{"formula": "Al0.75Sc0.25N in the flat-layer P6_3/mmc-type hexagonal structure (planarity imposed), 4.17% of cation sites occupied by Y", "case": "no applied stress, one SQS realization with cell contents Al34Sc12Y2N48", "xc": "r2SCAN+rVV10", "remark": "the same calculation in HSE06 missed its lab check", "calculated band gap Eg (counting any defect levels) [eV]": 2.11}